DFT results

Q: What does DFT (r2SCAN) give for interstitial F at the coincidence interface of B20 CoSi(001) with TiN(001) (0.77 nm² of interface per solute atom, surface cell ratio 4:9, relative rotation 0°, residual TiN strain -2.4% / -2.4%) (remark: not checked against measurements; an idealized interface, with no sites tried inside the TiN; r2SCAN probably overstates its magnetism; may not be fully relaxed; the host has moments that may be an artifact; the interface was relaxed in a higher electronic state)?
A: The interstitial segregation energy from bulk CoSi at the lowest-energy segregation site (negative if exothermic) is -4.61 eV.